DFT results

r2SCAN+rVV10 run on Li3AgBr4 (No. 221) finished: formation enthalpy = -1.39 eV per atom
r²SCAN run on LaP3O9 (P21/c) finished: formation enthalpy = -2.72 eV per atom
r²SCAN run on Na23Ba6B30 (No. 99) finished: formation enthalpy = -0.25 eV per atom
optB86b-vdW run on OsOBr2 (No. 71) finished: formation enthalpy = -0.53 eV per atom
GGA-PBE run on Li3TaS4 (Pmmm) finished: formation enthalpy = -1.08 eV per atom
r²SCAN run on PaOsPO (No. 129) finished: formation enthalpy = -2.01 eV per atom
r²SCAN run on Na3Ti2TcO9 (P21/c) finished: formation enthalpy = -2.38 eV per atom
vdW-DF3-opt2 run on Li4AgH3 (No. 156) finished: formation enthalpy = -0.38 eV per atom
r2SCAN+rVV10 run on LiAsTe2 (C2/c) finished: formation enthalpy = -0.41 eV per atom
r²SCAN run on MgHgSn2S4 (No. 121) finished: formation enthalpy = -0.47 eV per atom
r2SCAN+rVV10 run on Mg2SbI (R-3m) finished: formation enthalpy = -0.73 eV per atom
rev-vdW-DF2 run on SiAsCl (No. 31) finished: formation enthalpy = -0.55 eV per atom
r²SCAN run on RbCN (No. 59) finished: formation enthalpy = -0.37 eV per atom [lab value: RbCN (Fm-3m): formation enthalpy = -0.404 eV/atom (298.15 K)]
GGA-PBE run on Zr3Ru2Pd (No. 164) finished: formation enthalpy = -0.60 eV per atom
r²SCAN run on Li2LuON (No. 156) finished: formation enthalpy = -1.93 eV per atom
r2SCAN+rVV10 run on Sr3GeN (No. 62) finished: formation enthalpy = -0.72 eV per atom
HSE06+D3 run on hafnium trisulfide (HfS3) (No. 11) finished: formation enthalpy = -1.41 eV per atom
HSE06+D3 run on orthorhombic CsAgCl2 finished: formation enthalpy = -1.46 eV per atom
r²SCAN run on rubidium triborate (RbB3O5) (No. 76) finished: formation enthalpy = -2.55 eV per atom
r²SCAN run on LiLa2FeO6 (No. 148) finished: formation enthalpy = -2.78 eV per atom
HSE run on cubic rubidium niobate finished: formation enthalpy = -2.47 eV per atom
r2SCANh run on ScTeCl (No. 59) finished: formation enthalpy = -1.90 eV per atom
r2SCAN+rVV10 run on Rb3Cu3P2 (No. 166) finished: formation enthalpy = -0.38 eV per atom
r²SCAN run on LaAlSi2 (No. 164) finished: formation enthalpy = -0.56 eV per atom